Task: estimate the LAK result for TaVC₂ (P4/mmm) (under 5 GPa pressure).
Answer: DOS within ~0.2 eV of EF 0.456 states/eV per atom and average electron speed at the Fermi level 5.687 10⁵ m/s

Q: What does PW91 give for Co₂PdPtCu₄ (P4mm)?
A: The DOS within ~0.2 eV of EF is 0.743 states/eV per atom, the near-EF spin polarization is -50.26 % and the largest on-site spin moment is 1.807 μ_B.